Simulation summary

Formula; Space group; Case; Theory; Remark; Result
PdHgIn4; Imma; -; r²SCAN; -; E_f -0.25 eV atom⁻¹
InAl4P2As3; Imm2, #44; -; OFR2; -; calculated E_g (direct) 1.139 eV
WSiO4; Pmm2, #25; Pmm2 order with 40% unlike pairs; CHGNet 0.3.0 (machine-learned potential); doubtful; "highest Γ-point phonon frequency of the simulation cell 782.7 cm^-1; total-energy difference E − E(ordered I41md) 110.2 meV atom⁻¹"
TiSi3O8; P2/m, #10; +0.5% biaxial strain in the (001) plane; optB88-vdW; -; volume 8.7 Å³/atom
RuCuAl; Imma, #74; -; PET-OMat-S (machine-learned potential); -; incompressibility 168 GPa
LiTaO3; R-3c; +6.75% shear strain between [0001] and [1-100]; PET-OMAD-S (machine-learned potential); -; "strain energy 16.39 meV atom⁻¹; shearing stress (τ) 7.320 GPa"
SrCuInS3; Cmcm, #63; -1.5% uniaxial strain along [001], other dimensions held; PBEsol; -; "strain energy 1.484 meV atom⁻¹; uniaxial normal stress (compression negative) -1.443 GPa"
Ni2BiCuIn8; P422, #89; -; PBEsol; -; average DOS within approximately ±0.4 eV of the Fermi level 0.459 states/eV per atom